Simulation summary

According to DFT (r2SCAN), CeTh3O8 (Pm-3m) has a ρ of 9.30 g/cc, an energy above the convex hull of competing phases of 6 meV per atom and a cohesive energy of the solid of 7.78 eV/atom.
At the DFT (r2SCAN) level, ThPdSn (F-43m) shows a ρ of 9.75 g/cc, an energy above the convex hull of competing phases of -116 meV per atom and a cohesive energy of the solid of 5.39 eV/atom.
At the DFT (r2SCAN) level, Ta₂HfZnO₈ (C2/c) shows a ρ of 8.79 g/cc, an energy above the convex hull of competing phases of -4 meV per atom and a cohesive energy of the solid of 6.92 eV/atom.
At the DFT (PBEsol) level, Pt₃ReMo₂ (Pmma) shows a ρ of 18.04 g/cc, an energy above the convex hull of competing phases of 74 meV per atom and a DOS at EF of 0.75 per eV per atom.
According to DFT (r2SCAN), chalcopyrite LiGaTe2 (I-42d) has a ρ of 4.58 g/cc, an energy above the convex hull of competing phases of -30 meV per atom and a cohesive energy of the solid of 2.98 eV/atom.
According to DFT (r2SCAN), ScSiTe (P4/nmm) has a ρ of 5.16 g/cc, a cohesive energy of the solid of 4.44 eV/atom and a DOS at EF of 0.464 per eV per atom.
At the DFT (r2SCAN) level, Ti₅CsO₈ (Pm) shows a ρ of 4.57 g/cc, an energy above the convex hull of competing phases of 26 meV per atom and a cohesive energy of the solid of 6.35 eV/atom.
In the lab, NbSbO4 (Pna21) shows a density of 5.68 g/cm³ (stibiocolumbite, calculated from unit cell, X-ray). At the DFT (r2SCAN) level, NbSbO4 (Pna21) shows a ρ of 5.67 g/cc, an energy above the convex hull of competing phases of -32 meV per atom and a cohesive energy of the solid of 5.69 eV/atom.
According to DFT (r2SCAN), Ti₂₀Li₉N₃₀ (C2/m) has a ρ of 4.30 g/cc, a cohesive energy of the solid of 5.85 eV/atom and a DOS at EF of 0.113 per eV per atom.
At the DFT (r2SCAN) level, AlSc₂Rb₃F₁₂ (P3₁) shows a ρ of 3.27 g/cc, an energy above the convex hull of competing phases of 33 meV per atom and a cohesive energy of the solid of 5.13 eV/atom.
At the DFT (PBEsol) level, ZnTa3S6 (P21/m) shows a ρ of 7.17 g/cc, an energy above the convex hull of competing phases of 132 meV per atom and a DOS at EF of 0.37 per eV per atom.
According to DFT (r2SCAN), HfPb₂O₄ (Aea2) has a ρ of 9.80 g/cc, an energy above the convex hull of competing phases of 100 meV per atom and a cohesive energy of the solid of 5.58 eV/atom.
At the r2SCAN+rVV10 level, InBa₄N₂ (C2/m) shows a ρ of 5.05 g/cc, an energy above the convex hull of competing phases of 85 meV per atom, a cohesive energy of the solid of 3.60 eV/atom and a DOS at EF of 0.20 per eV per atom.
At the DFT (r2SCAN) level, Hg₂Hf₃N₂ (R-3m) shows a ρ of 14.50 g/cc, a cohesive energy of the solid of 5.33 eV/atom and a DOS at EF of 0.426 per eV per atom.
At the DFT (r2SCAN) level, Ir₄Zr₄As₄H (Pm) (non-spin-polarized) shows a ρ of 11.75 g/cc, a cohesive energy of the solid of 5.85 eV/atom and a DOS at EF of 0.349 per eV per atom.
At the r2SCAN+rVV10 level, VTlO₂F₂ (Cmcm) shows a ρ of 5.44 g/cc and a cohesive energy of the solid of 4.88 eV/atom.